Calculations on one He atom in TiO2 in non-crystalline form (most stable location in one simulation box, center-to-nearest-atom distance in undisturbed glass: 2.35 Å, shortest contact: He···O 2.41 Å) with PBE0-D3(BJ) on r2SCAN+rVV10 geometries (remark: not checked against measurements; a learned potential made the glass) yield a solution energy (relative to the free gas, negative if bound) of 0.14 eV.